First-principles data

HSE run on BiV0.75As0.25O4 (I41/a), random substitutional alloy finished: calculated VBM–CBM gap = 3.5 eV
r²SCAN run on α-stannous fluoride, (110) surface plane, Sn termination above F and SnF3 finished: surface energy γ = 0.2 J m-2
r2SCAN+rVV10 run on ordered Mg0.5Hg0.5Te (R3m), (01-18) surface plane, HgTe (out of MgHgTe2) termination above MgHgTe2, from the bulk band edges finished: E_vac − E_CBM = 5.0 eV
r2SCAN+rVV10 on a learned potential's paths run on 2H-niobium disulfide (P63/mmc), vacancy-mediated sulfur self-diffusion, ion charge: -2, path: the easiest that leads in all three directions finished: activation energy for migration in all three dimensions = 3.01 eV
r2SCAN+U run on ZnNiPdF6 (P-31c), (10-10) surface, ending in half a plane of Pd2F4 over ZnNiF4, from the bulk band edges finished: E_vac − E_CBM = 5.7 eV
r2SCAN+rVV10 run on Ca-Mg-Bi compound CaMg2Bi2 (P-3m1), (0001) surface plane, Mg termination above Bi finished: direction-averaged surface stress (tensile positive) = 0.2 N/m
r²SCAN run on aluminum nitride, boron-for-aluminum substitution complexed with interstitial nitrogen (remark: the host may rearrange around B_Al–N_i(-3); B_Al–N_i(-3) may not be converged) finished: metastable (2−/3−) defect level above the top of the valence band = 3.76 eV
r²SCAN run on SbO5S (P-1), (100) surface plane, O termination above S, O, 2 O and O, from the bulk band edges finished: ionization potential = 8.3 eV